r2SCAN+rVV10 run on KLiZrSe₃ [P2₁/m] finished: electron effective mass along the b axis = 0.34 m_0, effective electron mass in the a direction = 2.1 m_0